{"compound": "monoclinic Pt3HfSe8", "space_group": "P2/m", "method": "PBE+D3(BJ)", "energy of formation [eV per atom]": -0.57}
{"compound": "Mo2WCrAs4I4", "system": "two-dimensional crystal", "method": "LDA", "energy of formation [eV per atom]": -0.06}